crystal	system	functional	Hirshfeld charge of the In atom (in the top layer) [e]
clean Si(001)-2×1, with its top layer of Sb	reaction In (adatom) + Sb (top layer) → In (top layer) + Sb (adatom) (incorporation of an adatom), cell area 2.36 nm²	r²SCAN+rVV10	0.15